Calculated properties

formula	symmetry	system	theory	theoretical direct band gap [eV]
(11-20) SiGe surface	R-3m	5.9 Å slab, dangling bonds saturated with H	DFT-PBEsol	1.405